Task: estimate the HISS result for H interstitial near the SiO<sub>2</sub>–Si(001) interface (0.6 Å from interface 1 in a-SiO<sub>2</sub>, bonded to 2 Si for q = +1 and to 1 Si for q = -1) (remark: one site in one model; a metastable level in HSE06; its rebonding leaves an atom further out short of a bond; its depth differs with its charge; the same calculation in HSE06 missed its lab check).
Answer: thermodynamic transition level ε(+1/0) relative to the Si valence band maximum 1.13 eV

Task: estimate the HSE06 result for nitrogen vacancy near the Si<sub>3</sub>N<sub>4</sub>/Si(111) interface (distance to interface 1 = 0.8 Å, in a-Si<sub>3</sub>N<sub>4</sub>, Si coordination number 3) (remark: one site in one model; one charge is only metastable; this method missed its lab check).
Answer: thermodynamic transition level ε(+1/0) relative to the Si valence band maximum 1.35 eV, energy from the +1/0 defect level up to the conduction band minimum of silicon -0.23 eV, (+1/0) charge transition level above the VBM of amorphous Si<sub>3</sub>N<sub>4</sub> 2.84 eV, trap depth below the conduction band of amorphous Si<sub>3</sub>N<sub>4</sub>, +1/0 transition 1.60 eV, thermodynamic transition level ε(+1/-1) relative to the Si valence band maximum 1.17 eV and energy from the +1/-1 defect level up to the conduction band minimum of silicon -0.04 eV

Q: What does HSE06 give for interstitial H near the interfaces of the ZrO<sub>2</sub>/SiO<sub>2</sub> stack on Si(001) (a-ZrO<sub>2</sub> region, 1.0 Å from interface 3 (second interface of SiO<sub>2</sub> with ZrO<sub>2</sub>), 1×O at q = +1, 2×Zr at q = -1) (remark: one site in one model; not converged with the cell's size; its depth differs with its charge; this method missed its lab check)?
A: The thermodynamic transition level ε(+1/-1) relative to the Si valence band maximum is 0.49 eV, the energy from the +1/-1 defect level up to the conduction band minimum of silicon is 0.64 eV, the (+1/-1) charge transition level above the VBM of amorphous ZrO<sub>2</sub> is 3.77 eV, the trap depth below the conduction band of amorphous ZrO<sub>2</sub>, +1/-1 transition is 1.30 eV, the (+1/-1) charge transition level above the VBM of amorphous SiO<sub>2</sub> is 4.34 eV and the trap depth below the conduction band of amorphous SiO<sub>2</sub>, +1/-1 transition is 3.14 eV.

Task: estimate the HSE06 result for V_O near the interfaces of a HfO<sub>2</sub>/SiO<sub>2</sub> bilayer on Si(001) (3.6 Å into amorphous HfO<sub>2</sub> from interface 3 (the second SiO<sub>2</sub>/HfO<sub>2</sub> interface), site bonded to 3 Hf) (remark: one site in one model; a metastable level; not converged with the cell's size; a lower structure may be missing; this method missed its lab check).
Answer: thermodynamic transition level ε(+2/+1) relative to the Si valence band maximum 0.61 eV, energy from the +2/+1 defect level up to the conduction band minimum of silicon 0.51 eV, (+2/+1) charge transition level above the VBM of amorphous HfO<sub>2</sub> 3.84 eV, trap depth below the conduction band of amorphous HfO<sub>2</sub>, +2/+1 transition 1.72 eV, (+2/+1) charge transition level above the VBM of amorphous SiO<sub>2</sub> 4.47 eV and trap depth below the conduction band of amorphous SiO<sub>2</sub>, +2/+1 transition 3.00 eV

Q: What does HSE06 give for a silicon vacancy (V_Si) in the vicinity of the Si(001)-Si<sub>4</sub>O<sub>5</sub>N<sub>2</sub> interface (0.6 Å on the Si side of interface 2, site with 2 O and 2 Si bonded neighbours) (remark: one site in one model; one charge is only metastable; includes a wider rearrangement of the stack; the carrier is trapped on other atoms nearby; this method missed its lab check)?
A: The thermodynamic transition level ε(+1/0) relative to the Si valence band maximum is -0.50 eV, the energy from the +1/0 defect level up to the conduction band minimum of silicon is 1.63 eV, the (+1/0) charge transition level above the VBM of amorphous Si<sub>4</sub>O<sub>5</sub>N<sub>2</sub> is 1.71 eV and the trap depth below the conduction band of amorphous Si<sub>4</sub>O<sub>5</sub>N<sub>2</sub>, +1/0 transition is 4.29 eV.

Task: estimate the HSE06 result for H interstitial near the HfO<sub>2</sub>–Si(001) interface (0.2 Å into the Si from interface 1, the upper (001) face of Si against HfO2, bonded to 1 O at charge +1, bonded to 2 Hf at charge -1) (remark: one site in one model; a metastable level; its rebonding leaves an atom further out short of a bond; its depth differs with its charge; this method missed its lab check).
Answer: thermodynamic transition level ε(0/-1) relative to the Si valence band maximum 0.16 eV, energy from the 0/-1 defect level up to the conduction band minimum of silicon 0.97 eV, (0/-1) charge transition level above the VBM of amorphous HfO<sub>2</sub> 2.33 eV and trap depth below the conduction band of amorphous HfO<sub>2</sub>, 0/-1 transition 3.22 eV